Computed values

hydroxylated monoclinic HfO2(-111), with 2.3 terminal OH and 2.3 bridging OH per nm², surface Hf atom (bonded to 6 O and H; 1.9 Å below the adsorbate-free surface's top heavy atom; one of 2 alike) beside reacted B2H6 (rearranged), coverage 0.76 per nm²
functional: r2SCAN on r2SCAN+rVV10 geometries
remark: other products may be lower
Bader charge of Hf (ground state): 2.62 e
Bader charge of Hf (with the core hole, counting its charge): 2.75 e
range of the initial-state Hf 4f7/2 shifts over the like atoms (highest less lowest): 0.14 eV